Calculated properties

DFT-r2SCAN predicts that Hf1 Li1 Pt1 Zn1 in F-43m, cubic has a largest atomic magnetic moment of 0.21 μB, a net magnetization of 0.15 T, a spin polarization ratio at the Fermi energy (absolute value) of 15 % and an energetic preference for ferromagnetism over the lowest-lying alternative ordering of 10 meV per magnetic atom.
DFT-r2SCAN predicts that NaCl-type AgF has a net magnetic moment μ of 0.00 μ_B/atom.
r2SCAN+U gives Cr1 O5 V2 in Cc, monoclinic a ρ of 4.78 g cm⁻³ and a decomposition energy ΔE_d (compound minus competing phases) of -5 meV per atom.
r2SCAN+U+rVV10 gives cubic perovskite KNiF3 a net magnetic moment μ of 0.00 μ_B/atom.
DFT-HSE06 gives Cd2 Cu1 Sc1 Te4 in R-3m, rhombohedral a computed band gap of 1.63 eV.
DFT-r2SCAN predicts that Co1 Te2 Y6 in Amm2, orthorhombic (spin polarisation off) has a ρ of 5.85 g cm⁻³, an energy of cohesion of 4.48 eV atom⁻¹ and a density of states at the Fermi level of 1.10 per eV per atom.
DFT-r2SCAN predicts that B2 ScIr(111) has a surface energy of 2.32 J/m^2.
DFT-r2SCAN predicts that Ir2 Ni1 Re2 in I4/mmm, tetragonal (remark: the magnetic order is undecided) has a largest atomic magnetic moment of 0.70 μB, a net magnetization of 0.00 T, a spin polarization ratio at the Fermi energy (absolute value) of 0.0 % and an energetic preference for ferromagnetism over the lowest-lying alternative ordering of -3 meV per magnetic atom.